compound & system & functional & remark & NQCC C_Q for Ga-71 [MHz] \\
\hline
a-InGaZnO$_4$ (low density, 4.75 g/cc) & Ga atom (bonded to 4 O; 3.45 Å from the defect) at interstitial H (charge -1; as H on metal; nearest metals Ga at 1.6 Å, In at 2.9 Å, Zn at 2.9 Å, In at 3.1 Å and Zn at 3.1 Å) & LAK on r2SCAN geometries & such values missed their lab check; a learned potential made the glass; the structure isn't a minimum in HSE06; usually not the lowest form at this charge; includes a lasting rearrangement of the glass & -23.0 \\